Simulation summary

When a thin film exposing the (100) face of copper(I) antimonide (Cu3Sb) (≈9 Å thick, Cu → Ag substitution at the outermost Cu sites) is calculated with PBE, the average DOS within approximately ±0.2 eV of the Fermi level is 0.307 states/eV per atom. When the Ni2AlAs(010) surface (space group #31) (10.8-Å-thick slab) is calculated with PBE, the work function Φ is 4.11 eV. We ran HSE06@PBE on LaB2O4Cl (space group #2) and found that its calculated band gap is 7.25 eV. We ran PBEsol on the (100) surface of NiFe (space group Pmmn) (3.8 Å film) and found that its net spin moment is 1.79 μ_B/atom. When a (11-20)-oriented surface of yttrium monoaluminate (YAlO3) (space group #167) (10.6-Å-thick slab) is calculated with RPBE, the calculated minimum direct band gap is 4.082 eV. In experiments on HfRh3 (Pm-3m), a = 3.911 Å (Cu3Au type). When HfRh3 (space group Pm-3m) is calculated with PBE, the unit cell dimension a is 3.946 angstrom, the crystallographic density Dx is 13.17 g/cm^3, the average nearest-neighbor distance is 2.790 angstrom and the smallest interatomic separation is 2.790 angstrom. When a molybdenum substitutional on tungsten (Mo_{W}) (next to 2 Ge and 8 Si) in W4Ge3Si5 (space group #38) (25% Mo substitution) is calculated with PBEsol, the average DOS within approximately ±0.4 eV of the Fermi level is 0.170 states/eV per atom. We ran PBEsol on Al substituting for Ge in TaGe2 (space group P3212) (1 in 18) and found that its substitution energy E_sub is -0.20 eV.